First-principles data

compound  symmetry  method  result
Ti₃BBi  Cmcm  DFT-r2SCAN  N(EF) with SOC 0.66 per eV per atom
actinium molybdenum oxide AcMoO₃  Imma  r2SCAN+U  shortest Mo–O distance 2.11 Å; shortest Ac–O distance 2.49 Å
Sc4Ga2Al5  P2/m  DFT-r2SCAN  scandium 3d density of states at the Fermi energy per eV per scandium atom 0.85; gallium 4s density of states at the Fermi energy per eV per gallium atom 0.021; gallium 4p density of states at the Fermi energy per eV per gallium atom 0.25; aluminum 3p density of states at the Fermi energy per eV per aluminum atom 0.27
copper tin telluride CuSnTe₂  P2/m  r2SCAN+rVV10  elastic modulus c46 0.3 GPa
Ca-Y-Au compound CaY₅Au₆  Cmmm  DFT-r2SCAN  E_f -0.91 eV atom⁻¹
FeTeS  Pmn2₁  DFT-r2SCAN  Fe 3d PDOS per atom integrated over occupied states 7.0; Fe 3d-band center vs. VBM (occupied states) -1.41 eV; Te 5s PDOS per atom integrated over occupied states 1.8; Te 5s-band center vs. VBM (occupied states) -12.10 eV; Te 5p PDOS per atom integrated over occupied states 4.0; Te 5p-band center vs. VBM (occupied states) -4.17 eV
Ca-Zn-Al compound Ca₂Zn₂Al₃  C2/m  DFT-r2SCAN  electric field gradient (EFG) Vzz at calcium nuclei 1.00 ×10²¹ V/m²; (Vxx − Vyy)/Vzz at the Ca site 0.66; abs(CQ) for Ca 0.983 MHz; highest Ca NQR frequency 0.201 MHz; electric field gradient (EFG) Vzz at zinc nuclei 2.89 ×10²¹ V/m²; (Vxx − Vyy)/Vzz at the Zn site 0.31
magnesium indium nitride Mg₂InN  P6₃/mmc  DFT-r2SCAN  ε1 at 633 nm -7.2; imaginary dielectric function ε2(633 nm) 3.8
Ag₃SbS₄  I4̄2m  DFT-r2SCAN  electron effective mass 0.14 m₀
Ca-Au-Ga-Sn compound CaAu₇Ga₂Sn₂  Cmmm  DFT-r2SCAN  E_f -0.22 eV atom⁻¹
Cs₂CdI₃Cl  Immm  r2SCAN+rVV10  electron effective mass 0.49 m₀
La-Rh-Ag compound LaRhAg₂  I4/mmm  DFT-r2SCAN  interband part of Im ε(ω) at a photon energy of 3 eV 16; interband part of Im ε(ω) at a photon energy of 5 eV 8.7
bismuth chromium oxide Bi₂CrO₆  P4₂/mnm  DFT-r2SCAN  density of electronic states at εF 0.11 per eV per atom
Nb2PdSn  Immm  DFT-r2SCAN  E_f -0.32 eV atom⁻¹
CsCeScS5  Cmcm  DFT-HSE06  calculated direct gap Eg^dir 1.86 eV; calculated Eg^SOC 1.57 eV; calculated smallest direct gap including spin–orbit coupling (SOC) 1.75 eV
thallium cerium indium bromide TlCeIn₂Br₆  R3  r2SCAN+U  net magnetization 0.10 Bohr magnetons per atom